Task: estimate the PBEsol result for Ba4CdSb3O12 (Im-3m, cubic).
Answer: B0 133 GPa

Q: What does PBEsol give for YPtSbO6 (P312)?
A: The B0 is 160 GPa.